DFT results

| formula | symmetry | system | method | remark | result |
|---|---|---|---|---|---|
| Ga0.633Ru0.367Sb | F-43m | random substitutional alloy | r2SCAN+rVV10 | The cell didn't keep the structure that is given, since its atoms moved up to 2.6 Å from their sites and it was strained by 10%, so its values are those of a distorted form | E_form 0.0 eV/atom |
| (10-11) BaMg2FeH8 surface | P-3m1 | top layer a half-occupied layer of Ba, then 2 H, from the bulk band edges | r²SCAN | - | ionization potential 2.8 eV |